{"compound": "gaseous HCS", "system": "name: thioformyl radical", "method": "ωB97X-D3(BJ)", "C-S internuclear distance [angstrom]": 1.549, "C-H internuclear distance [angstrom]": 1.090, "θ(H–C–S) [deg]": 133}